compound & case & functional & remark & ²⁹Si a_iso [MHz] & b(²⁹Si) (A∥ = a + 2b) [MHz] \\
\hline
3C-CSi & Au-for-Si substitution (AuSi), 3C polytype, charge 0, spin 3/2, about Td symmetry, nucleus: Si with 4 C at 1.89 Å, 4.36 Å from the atom with the most spin, mean of 6 alike & HSE06 & the isotropic part lacks core polarization & 0.40 & -0.11 \\